DFT results

SSeSiSn2Te2 (Cm, no. 8); DFT-PBEsol (remark: doubtful: the cell and its end members may not have kept one structure); energy of mixing from Sn2SiSe3S and Sn2SiTe3S in the Cm structure 23.7 meV/atom